Crystal & Case & Functional & Remark & Result \\
\hline
C_O near the a-SiO2/a-InGaZnO4 interface & distance from interface 2 into the amorphous InGaZnO4: 6.7 Å & DFT-HSE06 & one site in one model; a metastable level; the glass itself may hold the carrier; includes a wider rearrangement of the stack; an unsure charge correction; this method missed its lab check & transition level above valence band of amorphous InGaZnO4 (+5/+4) 0.46 eV \\
carbon on the oxygen site with added hydrogen near the interface of a-Al2O3 on a-InGaZnO4 & distance from interface 2 into the amorphous InGaZnO4: 0.1 Å & DFT-HSE06 & one site in one model; a metastable level; the glass itself may hold the carrier; its depth differs with its charge; this method missed its lab check & transition level above valence band of amorphous InGaZnO4 (0/-1) 2.38 eV \\
missing O atom with S added, near the boundary of amorphous HfO2 on amorphous InGaZnO4 & distance from interface 1 into the amorphous HfO2: 5.7 Å & DFT-HSE06 & one site in one model; one charge is only metastable; the passivant doesn't stay bonded at the defect; includes a wider rearrangement of the stack; an unsure charge correction; this method missed its lab check & transition level above valence band of amorphous InGaZnO4 (+6/0) 3.03 eV \\